[DFT-PBEsol] Co3Ni (P4/mmm), (110) surface, 3.4 Å film: DOS within ~0.2 eV of E_F = 1.251 states/eV per atom, spin polarisation near the Fermi level = -66.19 %, largest atomic spin magnetic moment = 1.809 μB
[DFT-PBEsol] orthorhombic Cr2AsSb(100) surface (Pmn21, No. 31), thickness t = 7.3 Å: DOS within ~0.2 eV of E_F = 0.730 states/eV per atom, spin polarisation near the Fermi level = 37.33 %, largest atomic spin magnetic moment = 3.053 μB
[revPBE] monoclinic AuIn2Sn2(001) surface (C2/m, No. 12), thickness t = 12.7 Å: DOS within ~0.2 eV of E_F = 0.501 states/eV per atom
[DFT-PBEsol] Ta2W2CN3 (P3m1): DOS within ~0.2 eV of E_F = 0.251 states/eV per atom
[DFT-PBE] delta-WN(11-20) surface (P-6m2, No. 187), thickness t = 5.7 Å: DOS within ~0.2 eV of E_F = 0.313 states/eV per atom
[revPBE+D3(BJ)] Cu2SeTe (Pmm2), sheet, 3 layers: DOS within ~0.2 eV of E_F = 0.423 states/eV per atom
[DFT-PBE] B2 CoFe(110) surface, thickness t = 10.0 Å: DOS within ~0.2 eV of E_F = 0.659 states/eV per atom, spin polarisation near the Fermi level = -46.07 %, largest atomic spin magnetic moment = 2.879 μB
[DFT-PBE] bcc Fe(001) surface (Im-3m, No. 229), thickness t = 18.5 Å: DOS within ~0.2 eV of E_F = 1.065 states/eV per atom, spin polarisation near the Fermi level = 6.57 %, largest atomic spin magnetic moment = 2.942 μB
[DFT-PBE] Ni2Cu3, (001) film, about 13 Å thick ({110} on the underlying cubic axes), with Pt for the outermost Ni: DOS within ~0.2 eV of E_F = 0.921 states/eV per atom
[DFT-PBEsol] trigonal Ge2SiC(11-20) surface (P3m1, No. 156), thickness t = 5.4 Å: DOS within ~0.2 eV of E_F = 0.619 states/eV per atom
[DFT-PBEsol] monoclinic CoNiGeSi (P21, No. 4): DOS within ~0.2 eV of E_F = 0.470 states/eV per atom
[DFT (LDA)] monoclinic RuCoSi2(001) surface (P21, No. 4), thickness t = 4.6 Å: DOS within ~0.2 eV of E_F = 0.735 states/eV per atom
[DFT (r2SCAN)] HfTiSi2 (P21/m), (010) surface, 3.7 Å film: DOS within ~0.2 eV of E_F = 0.587 states/eV per atom
[DFT (r2SCAN)] ZrVP (Pnma), (001) surface, 7.8 Å film: DOS within ~0.2 eV of E_F = 0.799 states/eV per atom
[DFT-PBEsol] Co2NiSi6 (P-3m1), (11-20) surface, 5.6 Å film: DOS within ~0.2 eV of E_F = 0.519 states/eV per atom
[LDA (VWN)] Ni (Fm-3m), (111) surface, 6.1 Å film: DOS within ~0.2 eV of E_F = 2.039 states/eV per atom, spin polarisation near the Fermi level = -83.22 %, largest atomic spin magnetic moment = 0.712 μB
[DFT-PBE] MnP-type ZrTe (Pnma), (100) surface, 11.1 Å film: DOS within ~0.2 eV of E_F = 0.822 states/eV per atom
[DFT (r2SCAN)] orthorhombic HfTa2Si6(001) surface (C222, No. 21), thickness t = 6.6 Å: DOS within ~0.2 eV of E_F = 0.747 states/eV per atom
[DFT-PBEsol] trigonal TaW2(10-10) surface (P-3m1, No. 164), thickness t = 3.9 Å: DOS within ~0.2 eV of E_F = 1.212 states/eV per atom
[DFT-PBE] orthorhombic PdSn4 (Ccce, No. 68) (remark: doubtful): DOS within ~0.2 eV of E_F = 0.334 states/eV per atom
[DFT-PBE] Co2GaAl2 (P3m1): DOS within ~0.2 eV of E_F = 0.790 states/eV per atom
[DFT-PBEsol] orthorhombic ZrTiSi2(100) surface (Pmn21, No. 31), thickness t = 3.7 Å: DOS within ~0.2 eV of E_F = 0.747 states/eV per atom
[optB88-vdW] monoclinic WMoSi4(100) surface (C2/m, No. 12), thickness t = 3.9 Å: DOS within ~0.2 eV of E_F = 1.125 states/eV per atom
[DFT-PBEsol] Fe3Sn (Fm-3m), (110) surface, 6.3 Å film: DOS within ~0.2 eV of E_F = 0.981 states/eV per atom, spin polarisation near the Fermi level = -44.46 %, largest atomic spin magnetic moment = 2.517 μB